Calculated properties

compound	space group	method	net magnetization [μB per atom]
tetragonal ZnIn$_{2}$Te$_{4}$ (zinc indium telluride)	I-4	r2SCAN	0.0